First-principles data

When Pd9CrTa2 in P4/mmm, #123 is calculated with DFT (PBEsol), the net spin moment is 0.4 μ_B/atom.